Calculated properties

SrCaPt2Al (Imm2) by PET-MAD-S 1.6 (machine-learned potential) -> ΔH_f -1.0 eV/atom
Ga4As3P (Amm2) by DFT-LDA -> Γ-point frequency of the computational cell's topmost phonon branch 372.4 cm-1, mixing energy relative to GaAs and GaP in the P42/mnm structure 4.681 meV per atom